Simulation summary

With r2SCAN, we obtain for scheelite-type potassium perrhenate a root mean square atomic displacement (K, ∥ c, 298 K) of 0.133 angstrom, a √⟨u_⊥c²⟩ of K at 298 K of 0.143 angstrom, a root mean square atomic displacement (Re, ∥ c, 298 K) of 0.124 angstrom, a √⟨u_⊥c²⟩ of Re at 298 K of 0.117 angstrom, a root mean square atomic displacement (O, ∥ c, 298 K) of 0.153 angstrom and a √⟨u_⊥c²⟩ of O at 298 K of 0.149 angstrom.
Calculations on tetragonal AuCuIn₂Te₄ in I-42m with r2SCAN+rVV10 yield a root mean square atomic displacement (Te, ∥ c, 298 K) of 0.119 angstrom and a √⟨u_⊥c²⟩ of Te at 298 K of 0.127 angstrom.
With r2SCAN, we obtain for Sr5(PO4)3Cl in P63/m a root mean square atomic displacement (Sr, ∥ c, 298 K) of 0.078 angstrom, a √⟨u_⊥c²⟩ of Sr at 298 K of 0.092 angstrom, a root mean square atomic displacement (P, ∥ c, 298 K) of 0.073 angstrom, a √⟨u_⊥c²⟩ of P at 298 K of 0.074 angstrom, a root mean square atomic displacement (O, ∥ c, 298 K) of 0.104 angstrom and a √⟨u_⊥c²⟩ of O at 298 K of 0.110 angstrom.
With r2SCAN, we obtain for orthorhombic ClDyO₃Se in Pnma a Cl rms displacement from equilibrium along a, ⟨u_a²⟩^(1/2), at 298 K of 0.128 angstrom, an rms displacement of Cl along the b axis at 298 K of 0.189 angstrom, a root mean square atomic displacement (Cl, ∥ c, 298 K) of 0.120 angstrom, an O rms displacement from equilibrium along a, ⟨u_a²⟩^(1/2), at 298 K of 0.137 angstrom, an rms displacement of O along the b axis at 298 K of 0.111 angstrom and a root mean square atomic displacement (O, ∥ c, 298 K) of 0.125 angstrom.
Calculations on triclinic vanadium dioxide in P-1 with r2SCAN+U yield a V rms displacement from equilibrium along a, ⟨u_a²⟩^(1/2), at 298 K of 0.067 angstrom, an rms displacement of V along the b axis at 298 K of 0.068 angstrom, a root mean square atomic displacement (V, ∥ c, 298 K) of 0.067 angstrom, an O rms displacement from equilibrium along a, ⟨u_a²⟩^(1/2), at 298 K of 0.082 angstrom, an rms displacement of O along the b axis at 298 K of 0.082 angstrom and a root mean square atomic displacement (O, ∥ c, 298 K) of 0.083 angstrom.
With r2SCAN, we obtain for hexagonal Cl₃NPr₄S₃ in P6₃mc a root mean square atomic displacement (Cl, ∥ c, 298 K) of 0.134 angstrom and a √⟨u_⊥c²⟩ of Cl at 298 K of 0.129 angstrom.
Calculations on TaBe3 in R-3m with r2SCAN yield a root mean square atomic displacement (Ta, ∥ c, 298 K) of 0.051 angstrom, a √⟨u_⊥c²⟩ of Ta at 298 K of 0.048 angstrom, a root mean square atomic displacement (Be, ∥ c, 298 K) of 0.070 angstrom and a √⟨u_⊥c²⟩ of Be at 298 K of 0.074 angstrom.
With r2SCAN+U, we obtain for tetragonal BiIrNiO₆ in P4₂nm a root mean square atomic displacement (Bi, ∥ c, 298 K) of 0.052 angstrom, a √⟨u_⊥c²⟩ of Bi at 298 K of 0.063 angstrom, a root mean square atomic displacement (Ni, ∥ c, 298 K) of 0.057 angstrom, a √⟨u_⊥c²⟩ of Ni at 298 K of 0.067 angstrom, a root mean square atomic displacement (Ir, ∥ c, 298 K) of 0.047 angstrom and a √⟨u_⊥c²⟩ of Ir at 298 K of 0.053 angstrom.
With r2SCAN+U, we obtain for rhombohedral CrInO₆Sr₃ in R-3c a root mean square atomic displacement (Sr, ∥ c, 298 K) of 0.074 angstrom, a √⟨u_⊥c²⟩ of Sr at 298 K of 0.072 angstrom, a root mean square atomic displacement (In, ∥ c, 298 K) of 0.055 angstrom, a √⟨u_⊥c²⟩ of In at 298 K of 0.070 angstrom, a root mean square atomic displacement (Cr, ∥ c, 298 K) of 0.054 angstrom and a √⟨u_⊥c²⟩ of Cr at 298 K of 0.061 angstrom.
With r2SCAN, we obtain for SrPtIn in Pnma an In rms displacement from equilibrium along a, ⟨u_a²⟩^(1/2), at 298 K of 0.098 angstrom, an rms displacement of In along the b axis at 298 K of 0.096 angstrom and a root mean square atomic displacement (In, ∥ c, 298 K) of 0.092 angstrom.
With r2SCAN, we obtain for orthorhombic Fe₅Ga in Cmmm a Fe rms displacement from equilibrium along a, ⟨u_a²⟩^(1/2), at 298 K of 0.071 angstrom, an rms displacement of Fe along the b axis at 298 K of 0.071 angstrom, a root mean square atomic displacement (Fe, ∥ c, 298 K) of 0.072 angstrom, a Ga rms displacement from equilibrium along a, ⟨u_a²⟩^(1/2), at 298 K of 0.072 angstrom, an rms displacement of Ga along the b axis at 298 K of 0.078 angstrom and a root mean square atomic displacement (Ga, ∥ c, 298 K) of 0.077 angstrom.
With r2SCAN, we obtain for rhombohedral O₁₂P₃TaZr in R3c a root mean square atomic displacement (O, ∥ c, 298 K) of 0.122 angstrom and a √⟨u_⊥c²⟩ of O at 298 K of 0.120 angstrom.
With r2SCAN, we obtain for orthorhombic thallium(I) perchlorate in Pnma a Tl rms displacement from equilibrium along a, ⟨u_a²⟩^(1/2), at 298 K of 0.184 angstrom, an rms displacement of Tl along the b axis at 298 K of 0.215 angstrom, a root mean square atomic displacement (Tl, ∥ c, 298 K) of 0.198 angstrom, a Cl rms displacement from equilibrium along a, ⟨u_a²⟩^(1/2), at 298 K of 0.171 angstrom, an rms displacement of Cl along the b axis at 298 K of 0.184 angstrom and a root mean square atomic displacement (Cl, ∥ c, 298 K) of 0.170 angstrom.
Calculations on Mg3CdO4 in Pmmm with r2SCAN yield an O rms displacement from equilibrium along a, ⟨u_a²⟩^(1/2), at 298 K of 0.074 angstrom, an rms displacement of O along the b axis at 298 K of 0.074 angstrom and a root mean square atomic displacement (O, ∥ c, 298 K) of 0.073 angstrom.
With r2SCAN, we obtain for trigonal CuLaP₂Zn in P3m1 a root mean square atomic displacement (La, ∥ c, 298 K) of 0.080 angstrom, a √⟨u_⊥c²⟩ of La at 298 K of 0.074 angstrom, a root mean square atomic displacement (Cu, ∥ c, 298 K) of 0.109 angstrom, a √⟨u_⊥c²⟩ of Cu at 298 K of 0.110 angstrom, a root mean square atomic displacement (Zn, ∥ c, 298 K) of 0.089 angstrom and a √⟨u_⊥c²⟩ of Zn at 298 K of 0.102 angstrom.
Calculations on Y2TeSe2 in Immm with r2SCAN+rVV10 yield a Se rms displacement from equilibrium along a, ⟨u_a²⟩^(1/2), at 298 K of 0.096 angstrom, an rms displacement of Se along the b axis at 298 K of 0.081 angstrom and a root mean square atomic displacement (Se, ∥ c, 298 K) of 0.113 angstrom.